Computed values

Compound  Case  Method  Remark  Lowest-energy removal cost among the sites examined, any ligands taken off the surface [eV]
Ge(111), with one H on each top Ge atom, after adsorbing 4.8 H per nm²  removal of one surface atom as GeH4(g), 1.25 nm² cell  RPBE//r²SCAN+rVV10  not checked against measurements; a rebuilt layer, which a real surface needn't reach; an upper bound  0.72